First-principles data

Q: What does DFT-r2SCAN give for S migration by the interstitial mechanism in Mo2C (Pbcn) (at rest S takes a site of C and pushes that atom out, at the highest saddle for diffusion within the (010) plane, S next to 6 Mo and 2 C, host C displaced off the lattice sites)?
A: The shortest S-Mo distance is 2.24 Å, the shortest S-C distance is 2.73 Å, the distance of S from the nearest ideal Mo site (an occupied one) is 1.89 Å and the distance of S from the nearest vacated C site is 2.0 Å.